Calculated properties

Within DFT-PBEsol, SnGe5 in #156 (P = 3 GPa) is found to have a lowest zone-center optical phonon frequency (negative if imaginary) of 40.89 cm⁻¹.
BiSnIn2Cu in #156 was studied in optB88-vdW, where its lowest zone-center optical phonon frequency (negative if imaginary) equals 43.55 cm⁻¹.
Au2BaO4 in #88 (+1.2% uniaxial deformation along [001]) was studied in r2SCAN+D3(BJ)-ATM, where its lowest zone-center optical phonon frequency (negative if imaginary) equals 89.10 cm⁻¹, its mean high-frequency relative permittivity equals 5.909 and its direction-averaged n(0) equals 2.431.
InNbO4 in C2/m was studied in DFT-r2SCAN, where its lowest zone-center optical phonon frequency (negative if imaginary) equals 79.16 cm⁻¹, its mean phonon thermal conductivity κph at a temperature of 300 K equals 6.652 W/(m K) and its κl,avg (300 K, no isotope scattering) equals 6.656 W/(m K).
Within DFT-HSE06, HfIn2Ga in I-4m2 is found to have a lowest zone-center optical phonon frequency (negative if imaginary) of 57.84 cm⁻¹.
Within DFT-HSE06, Zn2Cd2MgS5 in #44 (-1% biaxial strain parallel to (001)) is found to have a lowest zone-center optical phonon frequency (negative if imaginary) of 45.69 cm⁻¹.
Cd3Mg2S3Te2 in #160 (+1.6% uniaxial deformation along [11-20]) was studied in DFT-PBEsol, where its lowest zone-center optical phonon frequency (negative if imaginary) equals 23.18 cm⁻¹.
TaGeP in #129 was studied in PET-MAD-S 1.6 (machine-learned potential), where its lowest zone-center optical phonon frequency (negative if imaginary) equals 96.58 cm⁻¹.
Within PET-OMat-S (machine-learned potential), Ni4PdCo in #65 (+2.25% biaxial strain parallel to (001)) is found to have a lowest zone-center optical phonon frequency (negative if imaginary) of 126.5 cm⁻¹.
Ba2YAlO5 in Imma was studied in DFT-PBEsol, where its lowest zone-center optical phonon frequency (negative if imaginary) equals -75.15 cm⁻¹, its mean high-frequency relative permittivity equals 3.961 and its direction-averaged n(0) equals 1.990.
Within MACE-MPA-0 (machine-learned potential), LuScSi2O7 in C2 is found to have a lowest zone-center optical phonon frequency (negative if imaginary) of 117.5 cm⁻¹.
Within DFT-HSE06, ThCdNAs in R-3m (+0.75% uniaxial strain along [11-20]) is found to have a lowest zone-center optical phonon frequency (negative if imaginary) of 63.79 cm⁻¹.
Within DFT-PBEsol, ZrSc3As2 in #115 is found to have a lowest zone-center optical phonon frequency (negative if imaginary) of 124.3 cm⁻¹, a ρab (phonon-limited, 300 K) of 38.34 micro-ohm cm, a c-axis resistivity due to electron-phonon scattering at room temperature of 106.3 micro-ohm cm, a λe-ph of 0.359 and a conduction-electron mean free path at room temperature of 3.659 nm.
Within DFT-PBEsol, Sc4N2O3 in C2/m is found to have a lowest zone-center optical phonon frequency (negative if imaginary) of 146.7 cm⁻¹, a mean high-frequency relative permittivity of 6.017, a mean phonon thermal conductivity κph at a temperature of 300 K of 10.06 W/(m K), a κl,avg (300 K, no isotope scattering) of 10.07 W/(m K) and a direction-averaged n(0) of 2.453.
Within MACE-MPA-0+D3(BJ) (machine-learned potential), ordered GaTe0.5S0.5 in #186 (+1.6% biaxial strain parallel to (0001)) is found to have a lowest zone-center optical phonon frequency (negative if imaginary) of 21.80 cm⁻¹.
Within DFT-PBEsol, GaInNa2H4 in #38 (+1.6% uniaxial deformation along [001]) is found to have a lowest zone-center optical phonon frequency (negative if imaginary) of -31.47 cm⁻¹.